First-principles data

## Cs₅Br₂Cl₃ (space group C2/m, no. 12)
r2SCAN+rVV10 results
E_hull: 74 meV/atom
cohesive energy: 3.23 eV atom⁻¹
crystal density: 3.53 g cm⁻³

## BaIr3Ga2 (space group P6/mmm)
r2SCAN meta-GGA results
real part of the dielectric function at 633 nm: -10
imaginary dielectric function ε2(633 nm): 14

## Y₈SiBi₃Te₄ (space group R-3m, no. 166)
r2SCAN+rVV10 results
absorption cross section per unit volume of a small sphere in water from 400 to 700 nm: 12 μm²/μm³
absorption cross section per unit volume of a small sphere in water from 700 to 1350 nm: 10 μm²/μm³

## K₃Na₂AuP₂ (space group P6₃/mmc, no. 194)
r2SCAN+rVV10 results
formation enthalpy: -0.5 eV atom⁻¹

## MoTeS (space group R3m, no. 160)
r2SCAN+rVV10 results
electron eff. mass (ab plane): 0.67 m_0
me* along c: 0.56 m_0

## Co₃IrSb₁₂ (space group R-3, no. 148)
r2SCAN meta-GGA results
calculated minimum direct band gap with spin-orbit coupling: 0.17 eV

## NaAgNpSe3 (space group Cmcm)
r2SCAN+rVV10 shifted to the HSE06 gap results
long-wavelength index of refraction: 2.67
high-frequency dielectric constant ε∞: 7.13
n at 589 nm: 3.27
long-wavelength birefringence: 0.235
birefringence (λ = 589 nm): 0.589
energy at which direct absorption first reaches 1 per micrometre: 1.97 eV

## Sc2PdGa (space group P4/mmm)
r2SCAN meta-GGA results
absorption cross section per unit volume of a small sphere in water from 400 to 700 nm: 20 μm²/μm³
absorption cross section per unit volume of a small sphere in water from 700 to 1350 nm: 8.4 μm²/μm³

## GeO (germanous oxide) (space group Pbcm, no. 57)
r2SCAN+rVV10 results
pressure derivative of the band gap: -49.0 meV/GPa
calculated change in band gap per unit volumetric strain: 1.27 eV
calculated volume deformation potential of the minimum direct band gap: 0.80 eV
bulk modulus of elasticity: 25.9 GPa

## Au3Sn2Sb2 (space group C2/m)
r2SCAN+rVV10 results
spectral width of the hyperbolic regime: 0.00 eV
mean imaginary dielectric constant ε₂ due to interband transitions at wavelengths of 800 to 2500 nm: 54

## LaAu₅S₄ (space group P-1, no. 2)
r2SCAN meta-GGA results
second-order elastic constant C44: 12.1 GPa
second-order elastic constant C55: 13.0 GPa
second-order elastic constant C66: 22.4 GPa
second-order elastic constant C14: -5.4 GPa
second-order elastic constant C15: 5.3 GPa
second-order elastic constant C16: -3.2 GPa

## Tb₄Ir₇Ge₆ (space group Im-3m, no. 229)
r2SCAN meta-GGA results
formation enthalpy: -1.0 eV atom⁻¹

## Tl3InNp2S6 (space group C2/m)
r2SCAN+rVV10 results
orbital-resolved DOS at EF for S 3p (eV⁻¹ per S atom): 0.012

## Cs₆VP₄ (space group P6₃mc, no. 186)
r2SCAN+rVV10 results
orbital-resolved DOS at EF for V 3d (eV⁻¹ per V atom): 0.041
orbital-resolved DOS at EF for P 3p (eV⁻¹ per P atom): 1.39

## BaSr(CN₂)Cl₂ (space group Cm, no. 8)
r2SCAN meta-GGA results
b-axis electron effective mass: 0.44 m_0
effective mass of electrons in the [101] direction: 0.52 m_0
electron effective mass along a direction 16° from [10−1]: 0.60 m_0

## Rb₅PdPoO₂ (space group P4/mmm, no. 123)
HSE06 hybrid DFT results
calculated E_gap: 1.7 eV

## YTiGa (space group P4/nmm, no. 129)
r2SCAN meta-GGA results
interband ε2 at 0.5 eV: 32
interband ε2 at 0.75 eV: 23
interband ε2 at 1 eV: 24
interband ε2 at 1.25 eV: 20
interband ε2 at 1.5 eV: 21
interband ε2 at 2 eV: 19

## Mg₃In₅ (space group I4/mmm, no. 139)
r2SCAN meta-GGA results
average volume per atom: 24 Å³ per atom

## Pd₂Pt₃Cu₂ (space group C2/m, no. 12)
r2SCAN meta-GGA results
formation enthalpy: -0.1 eV atom⁻¹

## La₅SbSe₄ (space group Immm, no. 71)
r2SCAN+rVV10 results
interband ε2 at 3 eV: 3.9
interband ε2 at 5 eV: 7.0

## Sr₆Sb₃As (space group P2₁/c, no. 14)
r2SCAN+rVV10 results
me* (19° from [100]): 0.22 m_0
b-axis electron effective mass: 0.23 m_0
effective electron mass at 19° to the ab-plane normal: 0.25 m_0

## Ti₂VIr (space group Fm-3m, no. 225)
r2SCAN meta-GGA results
net magnetization: 0.5 μB per atom

## Na3PtH4 (space group Cmcm)
r2SCAN meta-GGA results
Pt–H nearest-neighbor distance: 1.65 angstrom
Na–H nearest-neighbor distance: 2.28 angstrom

## Cs₂NaCmAt₆ (space group Fm-3m, no. 225)
r2SCAN+rVV10 results
total moment μ_tot: 0.00 μB per formula unit

## Ba₆PtAu₂P (space group R3, no. 146)
r2SCAN meta-GGA results
P 3p electron count per atom (filled states): 5.0
P 3p-band center vs. EF (occupied states): -1.72 eV

## LaAu₁₁Al (space group C2/m, no. 12)
r2SCAN meta-GGA results
calculated E_gap: 0.0 eV

## LaCo2AlC (space group Cmcm)
r2SCAN meta-GGA results
average volume per atom: 15 Å³ per atom

## Y2MgAu2 (space group P4/mbm)
r2SCAN meta-GGA results
shear elastic modulus: 20.6 GPa
Young's modulus E: 56.9 GPa
ν: 0.38
crystal density: 8.37 g cm⁻³
bulk modulus of elasticity: 80.6 GPa
universal anisotropy: 0.40

## TaVNi (space group Amm2, no. 38)
r2SCAN meta-GGA results
Ta 5d electron count per atom (filled states): 4.1
Ta 5d-band center vs. EF (occupied states): -2.21 eV
V 3d electron count per atom (filled states): 4.0
V 3d-band center vs. EF (occupied states): -1.86 eV
Ni 3d electron count per atom (filled states): 8.7
Ni 3d-band center vs. EF (occupied states): -2.60 eV

## CaBi2Te4 (space group R-3m)
r2SCAN+rVV10 results
average Bader volume per Ca atom: 14.8 Å^3
average Bader volume per Bi atom: 27.1 Å^3
average Bader volume per Te atom: 43.0 Å^3

## Cr₂NiB₂ (space group P4/mbm, no. 127)
r2SCAN meta-GGA results
average volume per atom: 9 Å³ per atom

## BiTaO4 (space group P-1)
r2SCAN meta-GGA results
effective mass of electrons: 1.40 m_0